Simulation summary

Formula	Case	Functional	Remark	Result
SiOₓ glass (x = 1.75, simulated as Si40O70)	reaction Si-Si + H2O → Si-OH + H-Si of one molecule with one Si-Si bond, at one 2.29 Å bond picked for a low transition state and as typical, with the attacked Si bonded to 3 O and 1 Si, and the leaving Si to 3 O and 1 Si at angles of 100°, 109° and 120° to the bond, with the molecule beside it, before it reacts	r2SCAN+rVV10	the glass is a bond-switching model	internuclear distance r(Si–Si), attacked atom to leaving atom 2.29 Å; Si(attacked)–O(molecule) distance 2.39 Å; separation between the incoming molecule's O and the transferred H 0.97 Å; distance between the leaving Si and the transferred H 2.63 Å
amorphous SiC:H with a hydrogen content of 42 at.% (simulation cell Si40C44H60)	reaction Si-Si + NH3 → Si-NH2 + H-Si of one molecule with one Si-Si bond, at one 2.39 Å bond picked for a low product, with the attacked Si bonded to 1 H, 2 C and 1 Si, and the leaving Si to 2 C and 2 Si at angles of 95°, 115° and 130° to the bond, with the molecule beside it, before it reacts	r2SCAN+rVV10	the glass is a bond-switching model; other bonds change too	internuclear distance r(Si–Si), attacked atom to leaving atom 2.38 Å; Si(attacked)–N(molecule) distance 4.45 Å; separation between the incoming molecule's N and the transferred H 1.02 Å; distance between the leaving Si and the transferred H 4.92 Å
silicon-rich a-SiN:H ([H] = 13 at.%, cell composition Si52N56H16)	reaction Si-Si + HF → Si-F + H-Si of one molecule with one Si-Si bond, at one 2.41 Å bond picked as typical, with the attacked Si bonded to 1 H, 2 N and 1 Si, and the leaving Si to 3 N and 1 Si at angles of 107°, 110° and 111° to the bond, in the product	r2SCAN+rVV10	the glass is a bond-switching model	internuclear distance r(Si–Si), attacked atom to leaving atom 4.14 Å; Si(attacked)–F(molecule) distance 1.58 Å; separation between the incoming molecule's F and the transferred H 4.32 Å; distance between the leaving Si and the transferred H 1.48 Å
hydrogenated amorphous silicon, with 10% H (modelled as H12Si108)	reaction Si-Si + HF → Si-F + H-Si of one molecule with one Si-Si bond, at one 2.43 Å bond picked for a low product, with the attacked Si bonded to 4 Si, and the leaving Si to 4 Si at angles of 62°, 91° and 119° to the bond, with the molecule beside it, before it reacts	r2SCAN+rVV10	a learned potential made the glass	internuclear distance r(Si–Si), attacked atom to leaving atom 2.44 Å; Si(attacked)–F(molecule) distance 2.97 Å; separation between the incoming molecule's F and the transferred H 0.99 Å; distance between the leaving Si and the transferred H 3.52 Å
SiOₓ glass (x = 1.5, simulated as Si44O66)	reaction Si-Si + HF → Si-F + H-Si of one molecule with one Si-Si bond, at one 2.34 Å bond picked as typical, with the attacked Si bonded to 2 O and 2 Si, and the leaving Si to 4 Si at angles of 96°, 97° and 104° to the bond, in the product	r2SCAN+rVV10	the glass is a bond-switching model	internuclear distance r(Si–Si), attacked atom to leaving atom 3.55 Å; Si(attacked)–F(molecule) distance 1.62 Å; separation between the incoming molecule's F and the transferred H 4.06 Å; distance between the leaving Si and the transferred H 1.50 Å